Computed values

Formula & Space group & Theory & Result \\
\hline
Pt2Lu2O7 & Fd-3m, no. 227 & HSE06 & calculated least direct gap 3.84 eV \\
Ta3Zn4Sr8SbO20F4 & P-1, no. 2 & r2SCAN+rVV10 & volume 13 Å³/atom \\
Cd2TlLiTe4 & I-42m, no. 121 & r2SCAN+rVV10 & volume 34 Å³/atom \\
KNbSe2 & P63/mmc & r2SCAN+rVV10 & formation energy -1.2 eV/atom \\
In2AsSe & P4/mmm, no. 123 & r2SCAN & shear modulus 38 GPa; Young's modulus 96 GPa \\
YLi3B2N4 & P-3m1, no. 164 & r2SCAN & net magnetic moment 0.0 μB/atom \\
Rb2Ge2Se5 & P-43m, no. 215 & r2SCAN+rVV10 & volume 38 Å³/atom \\
LaTe3 (lanthanum tritelluride) & Cmcm, no. 63 & r2SCAN+D4 & shear modulus 23 GPa; Young's modulus 57 GPa \\